At the r²SCAN-D4/SMD//B3LYP-D4 with no outer waters level, the aqueous conversion of [Ta(H3SiO4)2(OH)3(H2O)] (distorted octahedral, singlet, ligand bound by 2 O, protonated at O ×6) to [Ta(H3SiO4)2(OH)3] (trigonal bipyramidal, singlet, ligand bound by 2 O, protonated at O ×6) (balanced by liquid water; ligand, in any protonation state: silicate) (remark: not checked against measurements) shows a standard ΔG at 25 °C of 25.1 kJ/mol.

At the r²SCAN-D4/SMD//B3LYP-D4 with no outer waters level, the aqueous conversion of [Bi(C6H4O2)(H2O)3]⁺ (roughly square pyramidal, singlet, ligand bound by 2 phenolic O) to [Bi(C6H4O2)(H2O)4]⁺ (octahedral, singlet, ligand bound by 2 phenolic O) (balanced by liquid water; ligand, in any protonation state: catecholate) (remark: not checked against measurements) shows a standard ΔG at 25 °C of 4.1 kJ/mol.